Compound	Symmetry	System	Method	Remark	Result
klockmannite CuSe	-	electrons as charge carriers	r²SCAN with spin–orbit coupling	The undoped crystal's own electrons and holes change the coefficient by 10 μV/K or more up to 10²¹ per cm³ at 300 K, up to 10²¹ at 600 K and up to 10²¹ at 900 K, and the second set's often at heavier doping and lower temperature too. Those values, of which some even have their sign reversed, hang on the overlap, and on giving electrons and holes the same relaxation time. r2SCAN can close a real gap	thermoelectric power at 300 K and a carrier density of 1e+18 cm⁻³ 8 uV/K; thermoelectric power at 300 K and a carrier density of 1e+19 cm⁻³ 8 uV/K; thermoelectric power at 300 K and a carrier density of 1e+20 cm⁻³ 8 uV/K; thermoelectric power at 300 K and a carrier density of 1e+21 cm⁻³ 9 uV/K
AlVMoO7	Pnma	holes	r²SCAN with spin–orbit coupling	-	thermoelectric power at 300 K and a carrier density of 1e+18 cm⁻³ 688 uV/K; thermoelectric power at 300 K and a carrier density of 1e+19 cm⁻³ 490 uV/K; thermoelectric power at 300 K and a carrier density of 1e+20 cm⁻³ 293 uV/K; thermoelectric power at 300 K and a carrier density of 1e+21 cm⁻³ 108 uV/K
α-SnO	P4/nmm	electrons as charge carriers	r²SCAN with spin–orbit coupling	The undoped crystal's own electrons and holes change the coefficient by 10 μV/K or more up to 10¹⁹ per cm³ at 300 K, up to 10¹⁹ at 600 K and up to 10²⁰ at 900 K, and the second set's often at heavier doping and lower temperature too. Those values hang on the gap, and on giving electrons and holes the same relaxation time. r2SCAN usually makes a gap too narrow. HSE06 gives these bands a gap of 0.27 eV	thermoelectric power at 300 K and a carrier density of 1e+18 cm⁻³ -114 uV/K; thermoelectric power at 300 K and a carrier density of 1e+19 cm⁻³ -138 uV/K; thermoelectric power at 300 K and a carrier density of 1e+20 cm⁻³ -64 uV/K
monoclinic Ge3F8	P21/c	holes	HSE06 with spin–orbit coupling	-	thermoelectric power at 300 K and a carrier density of 1e+18 cm⁻³ 662 uV/K; thermoelectric power at 300 K and a carrier density of 1e+19 cm⁻³ 464 uV/K; thermoelectric power at 300 K and a carrier density of 1e+20 cm⁻³ 267 uV/K; thermoelectric power at 300 K and a carrier density of 1e+21 cm⁻³ 91 uV/K
trigonal Zr2HfSe6	P-3m1	electrons as charge carriers	HSE06 with spin–orbit coupling	-	thermoelectric power at 300 K and a carrier density of 1e+18 cm⁻³ -568 uV/K; thermoelectric power at 300 K and a carrier density of 1e+19 cm⁻³ -371 uV/K; thermoelectric power at 300 K and a carrier density of 1e+20 cm⁻³ -182 uV/K; thermoelectric power at 300 K and a carrier density of 1e+21 cm⁻³ -58 uV/K
UO2(OH)2	Cmce	electrons	HSE06 with spin–orbit coupling	The electrons are so heavy that they may hop rather than move in bands, which the calculation assumes	thermoelectric power at 300 K and a carrier density of 1e+18 cm⁻³ -728 uV/K; thermoelectric power at 300 K and a carrier density of 1e+19 cm⁻³ -529 uV/K; thermoelectric power at 300 K and a carrier density of 1e+20 cm⁻³ -331 uV/K; thermoelectric power at 300 K and a carrier density of 1e+21 cm⁻³ -137 uV/K
rhombohedral NbLi7O6	R3	electrons as charge carriers	HSE06 with spin–orbit coupling	-	thermoelectric power at 300 K and a carrier density of 1e+18 cm⁻³ -772 uV/K; thermoelectric power at 300 K and a carrier density of 1e+19 cm⁻³ -574 uV/K; thermoelectric power at 300 K and a carrier density of 1e+20 cm⁻³ -376 uV/K; thermoelectric power at 300 K and a carrier density of 1e+21 cm⁻³ -188 uV/K
monoclinic TaSb2	C2/m	holes	HSE06 with spin–orbit coupling	-	thermoelectric power at 300 K and a carrier density of 1e+18 cm⁻³ -15 uV/K; thermoelectric power at 300 K and a carrier density of 1e+19 cm⁻³ -14 uV/K; thermoelectric power at 300 K and a carrier density of 1e+20 cm⁻³ 0 uV/K; thermoelectric power at 300 K and a carrier density of 1e+21 cm⁻³ 25 uV/K
cubic MoSBr	F-43m	electrons as charge carriers	r²SCAN with spin–orbit coupling	The undoped crystal's own electrons and holes change the coefficient by 10 μV/K or more up to 10¹⁸ per cm³ at 900 K, and the second set's often at heavier doping and lower temperature too. Those values hang on the gap, and on giving electrons and holes the same relaxation time. r2SCAN usually makes a gap too narrow. HSE06 gives these bands a gap of 1.72 eV	thermoelectric power at 300 K and a carrier density of 1e+18 cm⁻³ -550 uV/K; thermoelectric power at 300 K and a carrier density of 1e+19 cm⁻³ -353 uV/K; thermoelectric power at 300 K and a carrier density of 1e+20 cm⁻³ -168 uV/K; thermoelectric power at 300 K and a carrier density of 1e+21 cm⁻³ -46 uV/K
SbSe	Imm2	holes	HSE06 with spin–orbit coupling	-	thermoelectric power at 300 K and a carrier density of 1e+18 cm⁻³ 99 uV/K; thermoelectric power at 300 K and a carrier density of 1e+19 cm⁻³ 187 uV/K; thermoelectric power at 300 K and a carrier density of 1e+20 cm⁻³ 73 uV/K; thermoelectric power at 300 K and a carrier density of 1e+21 cm⁻³ 36 uV/K
trigonal Ge3Si2O25P6	P-31c	electrons as charge carriers	HSE06	-	thermoelectric power at 300 K and a carrier density of 1e+18 cm⁻³ -431 uV/K; thermoelectric power at 300 K and a carrier density of 1e+19 cm⁻³ -238 uV/K; thermoelectric power at 300 K and a carrier density of 1e+20 cm⁻³ -91 uV/K; thermoelectric power at 300 K and a carrier density of 1e+21 cm⁻³ -16 uV/K
monoclinic ordered BeSiAs0.5P1.5	C2	electrons as charge carriers	r²SCAN with spin–orbit coupling	-	thermoelectric power at 300 K and a carrier density of 1e+18 cm⁻³ -390 uV/K; thermoelectric power at 300 K and a carrier density of 1e+19 cm⁻³ -208 uV/K; thermoelectric power at 300 K and a carrier density of 1e+20 cm⁻³ -96 uV/K; thermoelectric power at 300 K and a carrier density of 1e+21 cm⁻³ -37 uV/K
monoclinic NbInO4	P2/c	electrons as charge carriers	HSE06 with spin–orbit coupling	-	thermoelectric power at 300 K and a carrier density of 1e+18 cm⁻³ -620 uV/K; thermoelectric power at 300 K and a carrier density of 1e+19 cm⁻³ -424 uV/K; thermoelectric power at 300 K and a carrier density of 1e+20 cm⁻³ -240 uV/K; thermoelectric power at 300 K and a carrier density of 1e+21 cm⁻³ -103 uV/K
rhombohedral ScCoCa3O6	R-3c	holes	r²SCAN+U with spin–orbit coupling	-	thermoelectric power at 300 K and a carrier density of 1e+18 cm⁻³ 628 uV/K; thermoelectric power at 300 K and a carrier density of 1e+19 cm⁻³ 430 uV/K; thermoelectric power at 300 K and a carrier density of 1e+20 cm⁻³ 240 uV/K; thermoelectric power at 300 K and a carrier density of 1e+21 cm⁻³ 97 uV/K
CsLuW2O8	P2/c	electrons	HSE06 with spin–orbit coupling	The electrons are so heavy that they may hop rather than move in bands, which the calculation assumes	thermoelectric power at 300 K and a carrier density of 1e+18 cm⁻³ -699 uV/K; thermoelectric power at 300 K and a carrier density of 1e+19 cm⁻³ -501 uV/K; thermoelectric power at 300 K and a carrier density of 1e+20 cm⁻³ -304 uV/K; thermoelectric power at 300 K and a carrier density of 1e+21 cm⁻³ -119 uV/K
orthorhombic InOCl	Pmmn	holes	HSE06 with spin–orbit coupling	-	thermoelectric power at 300 K and a carrier density of 1e+18 cm⁻³ 720 uV/K; thermoelectric power at 300 K and a carrier density of 1e+19 cm⁻³ 522 uV/K; thermoelectric power at 300 K and a carrier density of 1e+20 cm⁻³ 326 uV/K; thermoelectric power at 300 K and a carrier density of 1e+21 cm⁻³ 142 uV/K
B1 KH	-	holes	r²SCAN with spin–orbit coupling	-	thermoelectric power at 300 K and a carrier density of 1e+18 cm⁻³ 764 uV/K; thermoelectric power at 300 K and a carrier density of 1e+19 cm⁻³ 566 uV/K; thermoelectric power at 300 K and a carrier density of 1e+20 cm⁻³ 370 uV/K; thermoelectric power at 300 K and a carrier density of 1e+21 cm⁻³ 188 uV/K
wurtzite BeO	-	holes	HSE06 with spin–orbit coupling	-	thermoelectric power at 300 K and a carrier density of 1e+18 cm⁻³ 616 uV/K; thermoelectric power at 300 K and a carrier density of 1e+19 cm⁻³ 420 uV/K; thermoelectric power at 300 K and a carrier density of 1e+20 cm⁻³ 243 uV/K; thermoelectric power at 300 K and a carrier density of 1e+21 cm⁻³ 110 uV/K
monoclinic USrBa2O6	P21/c	holes	HSE06 with spin–orbit coupling	-	thermoelectric power at 300 K and a carrier density of 1e+18 cm⁻³ 735 uV/K; thermoelectric power at 300 K and a carrier density of 1e+19 cm⁻³ 537 uV/K; thermoelectric power at 300 K and a carrier density of 1e+20 cm⁻³ 342 uV/K; thermoelectric power at 300 K and a carrier density of 1e+21 cm⁻³ 165 uV/K
tetragonal ordered Cd0.5Zn0.5GeAs2	I-4	holes	r²SCAN with spin–orbit coupling	The undoped crystal's own electrons and holes change the coefficient by 10 μV/K or more up to 10¹⁹ per cm³ at 600 K and up to 10¹⁹ at 900 K, and the second set's often at heavier doping and lower temperature too. Those values, of which some even have their sign reversed, hang on the gap, and on giving electrons and holes the same relaxation time. r2SCAN usually makes a gap too narrow. HSE06 gives these bands a gap of 0.69 eV	thermoelectric power at 300 K and a carrier density of 1e+18 cm⁻³ 416 uV/K; thermoelectric power at 300 K and a carrier density of 1e+19 cm⁻³ 238 uV/K; thermoelectric power at 300 K and a carrier density of 1e+20 cm⁻³ 105 uV/K; thermoelectric power at 300 K and a carrier density of 1e+21 cm⁻³ 43 uV/K
monoclinic BiSrO3	C2/c	holes	r²SCAN with spin–orbit coupling	The undoped crystal's own electrons and holes change the coefficient by 10 μV/K or more up to 10¹⁸ per cm³ at 600 K and up to 10¹⁹ at 900 K, and the second set's often at heavier doping and lower temperature too. Those values, of which some even have their sign reversed, hang on the gap, and on giving electrons and holes the same relaxation time. r2SCAN usually makes a gap too narrow. HSE06 gives these bands a gap of 1.29 eV	thermoelectric power at 300 K and a carrier density of 1e+18 cm⁻³ 675 uV/K; thermoelectric power at 300 K and a carrier density of 1e+19 cm⁻³ 477 uV/K; thermoelectric power at 300 K and a carrier density of 1e+20 cm⁻³ 279 uV/K; thermoelectric power at 300 K and a carrier density of 1e+21 cm⁻³ 87 uV/K
C14H6AgN7O3	Cm	holes	HSE06 with spin–orbit coupling	-	thermoelectric power at 300 K and a carrier density of 1e+18 cm⁻³ 687 uV/K; thermoelectric power at 300 K and a carrier density of 1e+19 cm⁻³ 489 uV/K; thermoelectric power at 300 K and a carrier density of 1e+20 cm⁻³ 288 uV/K; thermoelectric power at 300 K and a carrier density of 1e+21 cm⁻³ 71 uV/K
monoclinic ZnCu2SiTe2S2	C2	holes	HSE06 with spin–orbit coupling	-	thermoelectric power at 300 K and a carrier density of 1e+18 cm⁻³ 447 uV/K; thermoelectric power at 300 K and a carrier density of 1e+19 cm⁻³ 263 uV/K; thermoelectric power at 300 K and a carrier density of 1e+20 cm⁻³ 135 uV/K; thermoelectric power at 300 K and a carrier density of 1e+21 cm⁻³ 79 uV/K
trigonal Mo2TiSe4S2	P3m1	electrons as charge carriers	r²SCAN with spin–orbit coupling	The undoped crystal's own electrons and holes change the coefficient by 10 μV/K or more up to 10²¹ per cm³ at 300 K, up to 10²¹ at 600 K and up to 10²¹ at 900 K, and the second set's often at heavier doping and lower temperature too. Those values, of which some even have their sign reversed, hang on the overlap, and on giving electrons and holes the same relaxation time. r2SCAN can close a real gap. HSE06 gives these bands a gap of 0.05 eV	thermoelectric power at 300 K and a carrier density of 1e+18 cm⁻³ -39 uV/K; thermoelectric power at 300 K and a carrier density of 1e+19 cm⁻³ -40 uV/K; thermoelectric power at 300 K and a carrier density of 1e+20 cm⁻³ -49 uV/K; thermoelectric power at 300 K and a carrier density of 1e+21 cm⁻³ -59 uV/K